With r²SCAN+U, we obtain for Cu2SiF6 (Pa-3) a theoretical density of 3.76 g/cc and an E_hull (compound itself excluded from the hull) of 111 meV/atom.

With GGA-PBEsol, we obtain for Ti4Pt2B9 (P3m1) a theoretical density of 8.09 g/cc, an E_hull (compound itself excluded from the hull) of 65 meV/atom and a Fermi-level density of states of 0.11 per eV per atom.